Computed values

r2SCAN meta-GGA run on Ca6Pt3Ag (P21/m) finished: resistivity–mean free path product along the worst axis = 51.2 ×10⁻¹⁶ Ω m²
r2SCAN meta-GGA run on Ca3Mg2Pd3 (P63/mcm) finished: resistivity–mean free path product along the worst axis = 26.0 ×10⁻¹⁶ Ω m²
r2SCAN meta-GGA run on Pd9 Sb2 Te1 (P4/mmm, tetragonal) finished: resistivity–mean free path product along the worst axis = 16.0 ×10⁻¹⁶ Ω m²
r2SCAN meta-GGA run on Au2 Ni1 Pt1 Sn6 (P2₁/c, monoclinic) finished: resistivity–mean free path product along the worst axis = 26.5 ×10⁻¹⁶ Ω m²